According to r2SCAN+rVV10, (2×1)-reconstructed Ge(100) with one Cl on every dimer atom after Cl→F exchange of 6.3 per nm² (simulation cell with a 1.28 nm² cross-section parallel to the surface) has a mean net atomic charge (Bader) of added F with 1 Ge neighbours of -0.69 e and a mean F-Ge bond length for added F bonded to 1 Ge of 1.733 Å. At the r2SCAN+rVV10 level, the hexagonal La2O3(0001) surface, bare to begin with, after 7.5 O per nm² were each replaced by 2 Cl (simulation cell with a 1.20 nm² cross-section parallel to the surface) (remark: a rebuilt layer, which a real surface needn't reach) shows an average Bader charge of added Cl bonded to 4 La, at least one of which lies more than 0.6 Å above it of -0.77 e and an average Cl-La bond length for added Cl bonded to 4 La (at least one of them more than 0.6 Å above the Cl) of 3.091 Å. At the r2SCAN+rVV10 level, initially bare ZrN(100), after adsorbing 2.4 F per nm² (0.84 nm² cell) shows a mean net atomic charge (Bader) of added F with 1 Zr neighbours of -0.74 e and a mean F-Zr bond length for added F bonded to 1 Zr of 1.944 Å. According to r2SCAN+rVV10, initially bare anatase TiO2(001), after replacing 7.0 O per nm² by 2 F each (1.28 nm² cell) (remark: the starting surface has a lower form) has a mean net atomic charge (Bader) of added F with 1 Ti neighbours of -0.57 e and a mean F-Ti bond length for added F bonded to 1 Ti of 1.742 Å. At the r2SCAN+rVV10 level, initially bare Rh(111), after adsorbing 4.0 O per nm² (0.75 nm² cell) (remark: r2SCAN+rVV10's magnetism here may be an artefact) shows a ⟨Q_Bader⟩ for added O bound to 3 Rh at an fcc site of -0.79 e and an average bond distance r(O–Rh) at the fcc adsorption site (added O coordinated by 3 Rh) of 1.980 Å. At the r2SCAN+rVV10 level, α-quartz SiO2(10-10) with 7.6 vicinal silanols per nm², after adsorbing 4.6 HCl per nm² (simulation cell with a 1.31 nm² cross-section parallel to the surface) shows a mean net atomic charge (Bader) of added H with 1 Cl neighbours of 0.41 e and a mean H-Cl bond length for added H bonded to 1 Cl of 1.326 Å. According to r2SCAN+rVV10, Cl-covered Pd(100) at a coverage of 6.6 Cl atoms/nm², starting from the clean surface (simulation cell with a 1.21 nm² cross-section parallel to the surface) (remark: its electronic state is in doubt; r2SCAN+rVV10's magnetism here may be an artefact) has a mean net atomic charge (Bader) of added Cl with 4 Pd neighbours of -0.42 e and a mean Cl-Pd bond length for added Cl bonded to 4 Pd of 2.555 Å. At the r2SCAN+rVV10 level, S-covered Ag(111) at a coverage of 1.2 S atoms/nm², starting from the clean surface (simulation cell with a 0.86 nm² cross-section parallel to the surface) shows a ⟨Q_Bader⟩ for added S bound to 3 Ag at an fcc site of -0.61 e and an average bond distance r(S–Ag) at the fcc adsorption site (added S coordinated by 3 Ag) of 2.440 Å. At the r2SCAN+rVV10 level, fluorinated bixbyite Y2O3(111) (3.1 bridging F/nm²) after adsorption of 3.1 HF/nm² (simulation cell with a 1.94 nm² cross-section parallel to the surface) (remark: a rebuilt layer, which a real surface needn't reach) shows a mean net atomic charge (Bader) of added F with 3 Y neighbours of -0.85 e and a mean F-Y bond length for added F bonded to 3 Y of 2.435 Å.